{"formula": "Pd_6 on β-Mo2N-structured tetragonal W2N(001), bare surface", "case": "lowest in energy among the flat-lying isomers", "xc": "DFT-PBEsol", "remark": "the surface is metastable, as it has a lower form; the flat form isn't level", "d_min(Pd-Pd) in the cluster [Å]": 2.58, "min. distance to a surface nitrogen atom [Å]": 2.17, "net atomic charge summed over the cluster, Bader method [e]": -2.23, "μ_spin(cluster), Hirshfeld [μB]": 0.0, "adhesion energy relative to the free cluster frozen in its supported geometry (positive = bound) [eV]": 19.43}
{"formula": "an O vacancy with 2 N in place of 2 O beside it near the interface of amorphous HfO2 on amorphous InGaZn4O7", "case": "0.6 Å into the amorphous InGaZn4O7 from interface 1", "xc": "HISS", "remark": "one site in one model; shallow levels aren't counted; the defect moves or rebonds away from this site; includes a wider rearrangement of the stack", "q(E_F = E_VBM), a-InGaZn4O7 [e]": 4, "stable charge state at the CBM of amorphous InGaZn4O7 [e]": 0.00}
{"formula": "amorphous mixed oxide of indium, gallium and zinc in the atomic proportions 1:3:2", "case": "Zn atom (bonded to 4 O; 3.87 Å from the defect) at an O vacancy holding one H (charge +1; as H on metal; the missing O was bonded to 2 Ga and 1 Zn; nearest metals Ga at 1.9 Å, Zn at 1.9 Å, Ga at 2.4 Å, Ga at 3.7 Å and Zn at 3.9 Å)", "xc": "DFT-r2SCAN", "remark": "not checked against measurements; a learned potential made the glass; without the cell's charged background, about 0.2 eV higher per unit of positive charge; with the core hole its sign may differ", "initial-state Zn 1s core-level binding energy shift relative to the Zn average in the defect-free film [eV]": -0.39, "ΔE_B(Zn 1s, initial state) with respect to the same site in the defect-free cell [eV]": 0.07}
{"formula": "the reaction Ru(PhEt)(chd)* → Ru(chd)* + PhEt* on Ru(0001)", "case": "PhEt: ethylbenzene, chd: 1,3-cyclohexadiene", "xc": "RPBE//rev-vdW-DF2", "remark": "this method puts whole depositions too far uphill", "reaction energy relative to isolated adsorbed species, without coadsorbate interactions [eV]": -2.08}
{"formula": "the reaction CHNH2* → CNH2* + H* on Al/Sc-terminated Al3Sc(111)", "xc": "RPBE//rev-vdW-DF2", "forward barrier E_a,fwd, referenced to the adsorbed reactant [eV]": 1.26}
{"formula": "the second transition state in the aqueous cleavage of the Si-N bond of Si(OSiH3)2(NH2)-NHSiH3 (a cluster model of silicon oxynitride) by OH⁻", "case": "3 further explicit waters, etchant at 1 mol/L, associative path; at this point: H transfer", "xc": "B3LYP-D4/C-PCM", "length of the Si–N bond to the leaving group [Å]": 1.961, "magnitude of the imaginary vibrational frequency [cm⁻¹]": 1054}
{"formula": "TiN (100), bare", "case": "full inhibitor layer of 1,3-dimethylimidazol-2-ylidene (bound by IMe → C5H7N2* + ½ H2), grafting density 3.4 molecules/nm², 1.78 nm² simulation cell", "xc": "r2SCAN+rVV10", "work function [eV]": 1.55}
{"formula": "amorphous mixed oxide of indium, gallium and zinc in the atomic proportions 3:2:1", "case": "Ga atom (bonded to 4 O; 2.44 Å from the defect) at an O vacancy holding one H (charge -1; as H on metal; the missing O was bonded to 3 In and 1 Ga; nearest metals Ga at 1.6 Å, In at 1.7 Å, In at 2.3 Å, In at 2.5 Å and Ga at 3.7 Å)", "xc": "DFT-r2SCAN", "remark": "such values missed their lab check; a learned potential made the glass; it may ionize in a larger cell; metals trap two of the electrons, and in HSE06 such forms are almost never as stable as charge +1", "⁷¹Ga quadrupole coupling constant (C_Q) [MHz]": -19.0, "asymmetry parameter η of the electric field gradient tensor": 0.23}